DFT results

Task: estimate the r2SCAN+rVV10 result for Be(HCO3)2 (space group C2/c).
Answer: magnetization M 0.00 μB per atom

Q: What does r2SCAN give for Pt1 Ta4 Zn2 (space group I4/mmm)?
A: The formation enthalpy is -0.07 eV atom⁻¹.